Computed values

orthorhombic Sc₄Zn₆SiGe [Fmm2] by vdW-DF-C09 => volume 16 Å³/atom
Ru4RhPt3 [P4mm], (110) surface, 7.6 Å film by r2SCAN => work function 5.3 eV